DFT results

PBE run on Ga₂TeS (R3̄m, No. 166) finished: ΔH_f = -0.27 eV per atom
PBE+D3(BJ) run on NbW₂ReS₈ (P3m1, No. 156) finished: ΔH_f = -0.86 eV per atom